PBEsol on r2SCAN+rVV10 geometries run on free-standing (001) slab of polar orthorhombic (Pca21) ZrO2 with 8 cation layers, 2 H2O added per 27 Å² cell on each of the two surfaces, polar c axis, (+) and (−) faces those of the as-cut slab (remark: not checked against measurements) finished: E(parent bulk) − E(monoclinic P21/c bulk) = 52.3 meV per cation
LDA on r2SCAN+rVV10 geometries run on free-standing (001) slab of polar orthorhombic (Pca21) Hf0.5Zr0.5O2 with 4 cation layers, polarization along c, alternating Hf and Zr planes, 1×2 supercell, 1 O²⁻ moved from the negative to the positive surface per 53 Å² cell (remark: not checked against measurements) finished: E(parent bulk) − E(monoclinic P21/c bulk) = 43.9 meV per cation
HSE06 on r2SCAN+rVV10 geometries run on a free-standing (010) film of 2 cation layers cut from polar orthorhombic (Pca21) HfO2, polar axis c, in-plane lattice relaxed, with areas as cut, bare (remark: not checked against measurements) finished: E(parent bulk) − E(monoclinic P21/c bulk) = 72.4 meV per cation